Calculated properties

formula; case; theory; remark; result
gaseous CrOCl3⁻; triplet, anion of: trichlorooxochromium; ωB97X-D3(BJ); -; "Hirshfeld charge of the chromium atom 0.47 e; Hirshfeld charge of the oxygen atom -0.36 e; Hirshfeld net atomic charge on each chlorine -0.37 e; Hirshfeld spin population on the Cr atom 1.93; Hirshfeld spin population on the O atom -0.12; integrated spin density on each Cl atom (Hirshfeld partitioning) 0.06"
bare NiSi(010), in the setting Pnma, whose b is the shortest axis; "C atom (in C10H10Ru; bonded to H, 2 C and Ru; one of 8 alike) of reacted RuCp2 (rearranged), coverage 0.89 per nm²"; r2SCAN ΔSCF on r2SCAN+rVV10 geometries; "not checked against measurements; the thin slab distorts; the surface is metastable, as it has a lower form; other products may be lower"; "C 1s CLS (reference: C bonded to H, 2 C and Ru in RuCp2 gas, adsorbate-free surface WF added) 0.05 eV; initial-state part of the C 1s shift (relative to C bonded to H, 2 C and Ru in gaseous RuCp2, after adding the adsorbate-free surface's work function) 2.06 eV; final-state (screening) part of the C 1s shift (relative to C bonded to H, 2 C and Ru in gaseous RuCp2, after adding the adsorbate-free surface's work function) -2.01 eV"